Q: What does transition-state theory on optB88-vdW//r²SCAN+rVV10 give for the reaction imidazole → C3H3N2* + H* (by C-H scission) on clean Mo(110) (1.12 nm² surface unit cell, gas-phase pressure of 10 Pa) (remark: r2SCAN+rVV10 missed its lab check on sticking probabilities; an upper limit; no saddle was found)?
A: The base-10 logarithm of the reactive sticking coefficient, 250 °C is 0.0.

Task: estimate the transition-state theory on rev-vdW-DF2//r²SCAN+rVV10 result for the reaction Mo(PhEt)2 → C16H19Mo* + H* (by C-H scission; Mo(PhEt)2 = bis(ethylbenzene)molybdenum) at a full inhibitor layer of (dimethylamino)trimethylsilane (bound by SiMe3(NMe2) → SiC5H14N* + ½ H2; 2.0 per nm²), less one molecule per cell, on bare W(110) (1.48 nm² cell, gas at 10 Pa) (remark: not checked against measurements; a structure isn't fully relaxed; with estimated vibrations).
Answer: base-10 logarithm of the reactive sticking coefficient, 250 °C 0.0

Q: What does transition-state theory with Eckart tunneling on ωB97M-V//ωB97X-D3(BJ) give for the gas-phase reaction of Ru(CO)4 with CH3OH giving the oxidative-addition product RuH(CH3O)(CO)4 (remark: this method missed its lab check on rates; may be far slower at low pressure)?
A: The log10 per-collision reaction probability (HPL, 100 °C) is -13.7, the log10 per-collision reaction probability (HPL, 200 °C) is -12.1, the log10 per-collision reaction probability (HPL, 300 °C) is -10.9 and the log10 per-collision reaction probability (HPL, 400 °C) is -10.0.

Task: estimate the transition-state theory on rev-vdW-DF2//r²SCAN+rVV10 result for the reaction HfCp(NMe2)3 → C11H22HfN3* + H* (by C-H scission; HfCp(NMe2)3 = (cyclopentadienyl)tris(dimethylamido)hafnium) at a full inhibitor layer of CF3COOH (bound by CF3COOH → C2O2F3* + ½ H2; 6.3 per nm²) on clean Ru(0001) (1.57 nm² surface unit cell, gas-phase pressure of 10 Pa) (remark: not checked against measurements; from a constrained structure, not a true saddle; the inhibitors move aside, over an unknown barrier; with estimated vibrations).
Answer: base-10 logarithm of the reactive sticking coefficient, 250 °C -56.8

Task: estimate the transition-state theory on optB88-vdW//r²SCAN+rVV10 result for the reaction [C4H9S]* + Ru(dmbd)(CO)3 → [C4H9S]Ru(dmbd)(CO)2* + CO (Ru(dmbd)(CO)3 = tricarbonyl(2,3-dimethylbutadiene)ruthenium) at a full inhibitor layer of butanethiol (bound by BuSH → C4H9S* + ½ H2; 5.6 per nm²) on clean TiN(100) (1.78 nm² surface unit cell, gas-phase pressure of 10 Pa) (remark: not checked against measurements; from a constrained structure, not a true saddle; the reference layer relaxed to a lower form; with estimated vibrations).
Answer: base-10 logarithm of the reactive sticking coefficient, 250 °C -52.4

Task: estimate the transition-state theory with Eckart tunneling on ωB97M-V//ωB97X-D3(BJ) result for the gas-phase reaction of TiCl4 with CH3CH(CH3)OH to form Ti(CH3CH(CH3)O)Cl3 by proton transfer and HCl elimination (remark: this method missed its lab check on rates).
Answer: log10 per-collision reaction probability (HPL, 100 °C) -7.0, log10 per-collision reaction probability (HPL, 200 °C) -6.7, log10 per-collision reaction probability (HPL, 300 °C) -6.5 and log10 per-collision reaction probability (HPL, 400 °C) -6.4

Q: What does transition-state theory on rev-vdW-DF2//r²SCAN+rVV10 give for the reaction [C2H5O]* + Ru(EtCp)2 → EtCp* + [C2H5O]Ru(EtCp) (Ru(EtCp)2 = bis(ethylcyclopentadienyl)ruthenium) at a full inhibitor layer of ethanol (bound by EtOH + OH* → C2H5O* + H2O; 4.1 per nm²) on a-TiO2 slab with 4.1 surface OH per nm² (1.46 nm² surface unit cell, gas-phase pressure of 10 Pa) (remark: not checked against measurements; no saddle was found; one patch of a glass that a learned potential made; the products lie above the transition state; with estimated vibrations)?
A: The base-10 logarithm of the reactive sticking coefficient, 250 °C is -24.0.

Task: estimate the transition-state theory on optB88-vdW//r²SCAN+rVV10 result for the reaction Mo(PhEt)2 → Mo(PhEt)* + PhEt (Mo(PhEt)2 = bis(ethylbenzene)molybdenum) on amorphous Si3N4 with 4.3 NH2 and 4.3 NH per nm² (1.16 nm² cell, gas at 10 Pa) (remark: r2SCAN+rVV10 missed its lab check on sticking probabilities; a lower path may exist; a structure isn't fully relaxed; an upper limit; from a constrained structure, not a true saddle; its edge-sharing tetrahedra may be unusually reactive; one patch of a glass that a learned potential made; the slab has a lower form; with estimated vibrations).
Answer: base-10 logarithm of the reactive sticking coefficient, 250 °C -13.2

Q: What does transition-state theory on r²SCAN+rVV10 give for the reaction N-H* + MoO2Br2 → N-MoO2Br* + HBr on AlN(0001) with a mixed 3:1 NH2:NH3 termination, one group on every top Al atom (1.00 nm² surface unit cell, gas-phase pressure of 10 Pa) (remark: this method missed its lab check on sticking probabilities; the polar slab has an unscreened field)?
A: The base-10 logarithm of the reactive sticking coefficient, 250 °C is -3.7.

Q: What does transition-state theory on HSE06-D3(BJ)//r²SCAN+rVV10 give for the reaction [C5H7O2]* + Mo(C6H6)2 → [C5H7O2]Mo(C6H6)* + C6H6 at a full inhibitor layer of acetylacetone (enol) (bound by Hacac + OH* → C5H7O2* + H2O; 3.6 per nm²), less one molecule per cell, on a-Al2O3 slab with 7.2 surface OH per nm² (1.11 nm² surface unit cell, gas-phase pressure of 10 Pa) (remark: not checked against measurements; a lower path may exist; a structure isn't fully relaxed; an unconfirmed saddle; one patch of a glass that a learned potential made; the slab has a lower form; with estimated vibrations)?
A: The base-10 logarithm of the reactive sticking coefficient, 250 °C is -23.1.

Task: estimate the transition-state theory with Eckart tunneling on ωB97M-V//ωB97X-D3(BJ) result for gas-phase ligand exchange between CuI and SiH2Cl2 to form CuCl and SiH2ClI (remark: not checked against measurements).
Answer: log10 per-collision reaction probability (HPL, 100 °C) -8.3, log10 per-collision reaction probability (HPL, 200 °C) -7.2, log10 per-collision reaction probability (HPL, 300 °C) -6.7 and log10 per-collision reaction probability (HPL, 400 °C) -6.3

Task: estimate the transition-state theory on ωB97M-V//r²SCAN+rVV10 result for the reaction O-H* + Hf(NMe2)4 → O-Hf(NMe2)3* + HNMe2 (Hf(NMe2)4 = tetrakis(dimethylamido)hafnium) on methylated amorphous SiO2 (a model of SiOCH), with 2.8 Si-CH3 and 1.4 OH per nm² (1.45 nm² cell, gas at 10 Pa) (remark: r2SCAN+rVV10 missed its lab check on sticking probabilities; an upper limit; no saddle was found; one patch of a glass that a learned potential made; the slab may have a lower form).
Answer: base-10 logarithm of the reactive sticking coefficient, 250 °C 0.0

Task: estimate the transition-state theory with Eckart tunneling on ωB97M-V//ωB97X-D3(BJ) result for the gas-phase abstraction pathway from Si(CH3)4 + OH to Si(CH2)(CH3)3 + H2O.
Answer: log10 per-collision reaction probability (HPL, 100 °C) -2.9, log10 per-collision reaction probability (HPL, 200 °C) -2.9, log10 per-collision reaction probability (HPL, 300 °C) -2.9 and log10 per-collision reaction probability (HPL, 400 °C) -2.8

Q: What does transition-state theory with Eckart tunneling on ωB97M-V//ωB97X-D3(BJ) give for the gas-phase protolysis TiCl4 + H2O2 → Ti(OOH)Cl3 + HCl (remark: this method missed its lab check on rates)?
A: The log10 per-collision reaction probability (HPL, 100 °C) is -8.9, the log10 per-collision reaction probability (HPL, 200 °C) is -8.1, the log10 per-collision reaction probability (HPL, 300 °C) is -7.5 and the log10 per-collision reaction probability (HPL, 400 °C) is -7.1.

Task: estimate the transition-state theory on rev-vdW-DF2//r²SCAN+rVV10 result for the reaction Hf(NMe2)4 → C8H23HfN4* + H* (by C-H scission; Hf(NMe2)4 = tetrakis(dimethylamido)hafnium) at a full inhibitor layer of CF3COOH (bound by CF3COOH → C2O2F3* + ½ H2; 6.1 per nm²) on bare Cu(111) (1.48 nm² cell, gas at 10 Pa) (remark: not checked against measurements; a higher saddle may lie on the way; a surface atom is drawn up, over an unknown barrier; an unconfirmed saddle; the inhibitors move aside, over an unknown barrier; with estimated vibrations).
Answer: base-10 logarithm of the reactive sticking coefficient, 250 °C -32.8

Task: estimate the transition-state theory on optB88-vdW//r²SCAN+rVV10 result for the reaction O-[C4H12NSi]* + HfCp(OMe)3 → O-Hf(C5H5)(OMe)2* + [C4H12NSi]OMe (HfCp(OMe)3 = (cyclopentadienyl)trimethoxohafnium) at a full inhibitor layer of bis(dimethylamino)dimethylsilane (bound by SiMe2(NMe2)2 + H* → SiC4H12N* + C2H7N; 1.7 per nm²) on amorphous HfO2 with 6.7 OH per nm² (1.19 nm² cell, gas at 10 Pa) (remark: not checked against measurements; no saddle was found; one patch of a glass that a learned potential made; the products lie above the transition state; with estimated vibrations).
Answer: base-10 logarithm of the reactive sticking coefficient, 250 °C -9.8

Task: estimate the transition-state theory with Eckart tunneling on ωB97M-V//ωB97X-D3(BJ) result for the reaction of NbF5 with Si2H6 to form Nb(SiH3)F4 and SiH3F in the gas phase (remark: not checked against measurements; part of the path wasn't followed, so the barrier may be higher).
Answer: log10 per-collision reaction probability (HPL, 100 °C) -19.3, log10 per-collision reaction probability (HPL, 200 °C) -16.3, log10 per-collision reaction probability (HPL, 300 °C) -14.4 and log10 per-collision reaction probability (HPL, 400 °C) -13.0

Q: What does transition-state theory with Eckart tunneling on ωB97M-V//ωB97X-D3(BJ) give for the gas-phase abstraction Mo(N(CH3)2)4 + OH → Mo(CH3NCH2)(N(CH3)2)3 + H2O (remark: not checked against measurements; in ωB97M-V at 300 °C it's limited by collisions, so only an upper bound; spin-contaminated; part of the path wasn't followed, so the barrier may be higher; overstated, as the saddle lies below the reactants)?
A: The log10 per-collision reaction probability (HPL, 100 °C) is 0.0, the log10 per-collision reaction probability (HPL, 200 °C) is 0.0, the log10 per-collision reaction probability (HPL, 300 °C) is 0.0 and the log10 per-collision reaction probability (HPL, 400 °C) is 0.0.

Task: estimate the transition-state theory with Eckart tunneling on ωB97M-V//ωB97X-D3(BJ) result for the reaction of SiF4 with Si2H6 to form SiH3SiF3 and SiH3F in the gas phase (remark: not checked against measurements).
Answer: log10 per-collision reaction probability (HPL, 100 °C) -37.0, log10 per-collision reaction probability (HPL, 200 °C) -30.2, log10 per-collision reaction probability (HPL, 300 °C) -25.7 and log10 per-collision reaction probability (HPL, 400 °C) -22.5

Q: What does transition-state theory with Eckart tunneling on ωB97M-V//ωB97X-D3(BJ) give for the gas-phase reaction Si(OCH3)3(CH2CH2CH3) + Si(NH2)4 → Si(NH2)(OCH3)2(CH2CH2CH3) + Si(NH2)3(OCH3) (second reactant: a molecular model of an amino group; surface modeled: silicon nitride) (remark: not checked against measurements; a lower saddle may exist)?
A: The log10 per-collision reaction probability (HPL, 100 °C) is -18.5, the log10 per-collision reaction probability (HPL, 200 °C) is -16.3, the log10 per-collision reaction probability (HPL, 300 °C) is -14.9 and the log10 per-collision reaction probability (HPL, 400 °C) is -13.9.

Q: What does transition-state theory on r²SCAN+rVV10 give for the reaction Mo(C6H6)2 → C12H11Mo* + H* (by C-H scission) on bare (001) face of TiSi2 in the C54 structure (Strukturbericht notation) (1.57 nm² surface unit cell, gas-phase pressure of 10 Pa) (remark: this method missed its lab check on sticking probabilities; a lower, reacted state exists; a structure isn't fully relaxed; the saddle may be that of another motion; the slab has a lower form)?
A: The base-10 logarithm of the reactive sticking coefficient, 250 °C is -9.9.

Q: What does transition-state theory with Eckart tunneling on ωB97M-V//ωB97X-D3(BJ) give for the gas-phase reaction HfCpCl3 + Si(OH)3(Si(OH)3) → Hf(Si(OH)3)CpCl2 + SiCl(OH)3 (second reactant: a molecular model of an oxygen vacancy, which is an Si-Si bond; surface modeled: silica) (remark: not checked against measurements; another of the model's groups binds in the highest saddle, which may lie too low; a far lower saddle may exist)?
A: The log10 per-collision reaction probability (HPL, 100 °C) is -13.9, the log10 per-collision reaction probability (HPL, 200 °C) is -13.0, the log10 per-collision reaction probability (HPL, 300 °C) is -12.4 and the log10 per-collision reaction probability (HPL, 400 °C) is -11.9.

Q: What does transition-state theory with Eckart tunneling on ωB97M-V//ωB97X-D3(BJ) give for the gas-phase reaction MoBr4 + HI → MoBr3I + HBr (remark: this method missed its lab check on rates)?
A: The log10 per-collision reaction probability (HPL, 100 °C) is -11.8, the log10 per-collision reaction probability (HPL, 200 °C) is -10.0, the log10 per-collision reaction probability (HPL, 300 °C) is -8.8 and the log10 per-collision reaction probability (HPL, 400 °C) is -8.0.

Q: What does transition-state theory with Eckart tunneling on ωB97M-V//ωB97X-D3(BJ) give for the gas-phase reaction of MoCl4 with H2O giving the oxidative-addition product MoH(OH)Cl4 (remark: this method missed its lab check on rates; needs a change of spin, so may be far slower; may be far slower at low pressure)?
A: The log10 of the per-collision reaction probability for the singlet pathway at 100 °C in the high-pressure limit is -35.5, the log10 of the per-collision reaction probability for the singlet pathway at 200 °C in the high-pressure limit is -29.0, the log10 of the per-collision reaction probability for the singlet pathway at 300 °C in the high-pressure limit is -24.7 and the log10 of the per-collision reaction probability for the singlet pathway at 400 °C in the high-pressure limit is -21.6.

Q: What does transition-state theory with Eckart tunneling on ωB97M-V//ωB97X-D3(BJ) give for the gas-phase ligand exchange SiBr4 + AlCl3 → SiBr3Cl + AlBrCl2 (remark: not checked against measurements)?
A: The log10 per-collision reaction probability (HPL, 100 °C) is -13.8, the log10 per-collision reaction probability (HPL, 200 °C) is -12.0, the log10 per-collision reaction probability (HPL, 300 °C) is -10.8 and the log10 per-collision reaction probability (HPL, 400 °C) is -10.0.

Q: What does transition-state theory with Eckart tunneling on ωB97M-V//ωB97X-D3(BJ) give for the homogeneous gas reaction VOCl3 + SiH4 → V(SiH3)(OH)Cl3 (addition route) (remark: not checked against measurements; may be far slower at low pressure)?
A: The log10 per-collision reaction probability (HPL, 100 °C) is -27.2, the log10 per-collision reaction probability (HPL, 200 °C) is -22.5, the log10 per-collision reaction probability (HPL, 300 °C) is -19.3 and the log10 per-collision reaction probability (HPL, 400 °C) is -17.0.

Q: What does transition-state theory on optB88-vdW//r²SCAN+rVV10 give for the reaction BuPO3H2 → O2P(OH)Bu* + H* (by O-H scission, with the H going to the surface's N; BuPO3H2 = butylphosphonic acid) on bare cubic TaN(100), distorted (1.54 nm² surface unit cell, gas-phase pressure of 10 Pa) (remark: r2SCAN+rVV10 missed its lab check on sticking probabilities; a structure isn't fully relaxed; an upper limit; its electronic state is in doubt; no saddle was found; the ideal slab's distortion is peculiar to this cell)?
A: The base-10 logarithm of the reactive sticking coefficient, 250 °C is 0.0.

Task: estimate the transition-state theory with Eckart tunneling on ωB97M-V//ωB97X-D3(BJ) result for the gas-phase ligand exchange Pt(MeCp)(CH3)3 + AlCl3 → Pt(MeCp)(CH3)2Cl + Al(CH3)Cl2 (remark: not checked against measurements).
Answer: log10 per-collision reaction probability (HPL, 100 °C) -13.9, log10 per-collision reaction probability (HPL, 200 °C) -12.4, log10 per-collision reaction probability (HPL, 300 °C) -11.3 and log10 per-collision reaction probability (HPL, 400 °C) -10.6